- ordered GaTe0.375Se0.625 (No. 8), two-dimensional structure, 1 layer: r2SCAN+D3(BJ) calculated smallest direct gap 1.933 eV
- scheelite-type NdAsO4(001) surface, 8.6 Å film: DFT-PBEsol surface energy 0.7 J/m²
- HfCu2 (No. 191): HISS density of states within about 0.4 eV of the Fermi level 0.374 states/eV per atom
- Ba3Zn2Sn2 (No. 12), Hg-for-Zn substitution, 1 in 8: DFT-PBEsol density of states within about 0.4 eV of the Fermi level 0.661 states/eV per atom
- Ni2CuGe4(10-11) surface (No. 166), 9.8 Å film: DFT-PBEsol work function 4.7 eV
- Hf3Ge2 (P4/mbm), Ni substituting for Hf (4-fold site), 1 in 18: PBEsol+DMFT largest lasting moment of a d shell in the paramagnet 0.189 μB, largest instantaneous moment of a d shell 1.045 μB
- Na3LiWO5 (No. 2), neutral Na antisite on the Li site, 40-atom cell: DFT-HSE06 calculated widest gap near the Fermi level 5.144 eV, calculated gap between filled and empty levels 5.144 eV
- HfAg, (001) film, about 13 Å thick, with Zr for the outermost Hf: DFT-HSE06 work function 4.2 eV
- Ga5AlSb6 (No. 25): DFT-PBEsol calculated widest gap near the Fermi level 0.210 eV, calculated gap between filled and empty levels 0.210 eV
- Ta2NbP3, (10-10) film, about 10 Å thick ({11-20} on the underlying hexagonal axes), with W for the outermost Ta: DFT-r2SCAN calculated band gap 0.0 eV
- MoRu4Co (P-6m2), (11-20) surface, 8.1 Å film: DFT-HSE06 (remark: doubtful: it includes the strain energy of another functional's geometry) surface energy 2.6 J/m²
- TaW5Mo6 (Immm), neutral W-on-Mo antisite (next to 2 Ta and 6 W), 24-atom cell, from the pure elements: DFT-PBEsol defect formation energy 0.1 eV
- MnBeTe2 (No. 8): DFT-HSE06 (remark: not the ground state; doubtful: the cell and its end members may not have kept one structure) energy of mixing from BeTe and MnTe in the F-43m structure 37.04 meV/atom
- TiAu2(101) surface (No. 139), 12.7 Å film: DFT-HSE06 density of states within about 0.2 eV of the Fermi level 0.340 states/eV per atom, spin polarisation near the Fermi level 14.12 %, largest spin moment on one atom 1.166 μB
- Zr4AuAg (No. 123): MS-B86bl density of states within about 0.2 eV of the Fermi level 0.498 states/eV per atom
- Y2ZnAl (P4/mmm): DFT-PBEsol bulk modulus 68 GPa
- luzonite (Cu3AsS4), Cr-for-As substitution, 1 in 4: DFT-HSE06 net spin moment of the cell 1.171 μB, largest spin moment on one atom 2.263 μB
- TaIrZn2(110) surface (No. 216), 6.5 Å film: HISS (remark: doubtful) work function 4.7 eV
- Mg2AuAg (No. 225), Cd-for-Au substitution, 1 in 16: DFT-r2SCAN lattice constant a 6.568 Å, mean distance from the doped site to its 8 nearest neighbours 2.923 Å, change in volume per atom 0.536 %
- YScAl2N4 (R3m), (11-20) surface, 6.2 Å film: DFT-HSE06 calculated smallest direct gap 2.508 eV
- ZnPSeS2, neutral Se antisite on the P site in a sheet, 30-atom cell: DFT-PBEsol (remark: doubtful: the cell, or its vacuum, may be too small for this result) calculated widest gap near the Fermi level 0.252 eV, calculated gap between filled and empty levels 0.000 eV
- LaCu2P2 (No. 69): MACE-MPA-0 (machine-learned potential) volume 17 Å³ per atom
- FeCo3Al4 (No. 123), Pd-for-Co substitution (site 2 of 2), 1 in 12: mBEEF (remark: doubtful: it includes the strain energy of another functional's geometry) substitution energy -0.6 eV
- Y6AuAg5(001) surface (No. 10), 15.2 Å film: DFT-HSE06 work function 3.4 eV
- Li5NBr2 (Immm), (010) surface, 6.0 Å film: DFT-PBEsol ionization potential 4.3 eV
- BaMg6Zn4 (No. 187), neutral Zn vacancy (8-fold site), 33-atom cell: DFT-r2SCAN density of states within about 0.4 eV of the Fermi level 0.410 states/eV per atom
- Ti6CuAl (No. 187), neutral Al antisite on the Ti site (site 1 of 2), 24-atom cell, from the pure elements: DFT-r2SCAN defect formation energy -0.5 eV
- V3Mo3Al(100) surface (No. 2), 10.2 Å film: DFT-r2SCAN work function 4.3 eV
- Ag2SiTe3 (No. 9), Se-for-Te substitution (site 1 of 3), 1 in 18: DFT-HSE06 calculated widest gap near the Fermi level 1.012 eV, calculated gap between filled and empty levels 1.012 eV
- CaZn3Ga (I4mm): DFT-HSE06 density of states within about 0.4 eV of the Fermi level 0.339 states/eV per atom
- AuAg3(010) surface (No. 12), 7.2 Å film: DFT-PBEsol work function 4.5 eV
- CrMnRu2 (No. 12): DFT-PBEsol calculated band gap 0.0 eV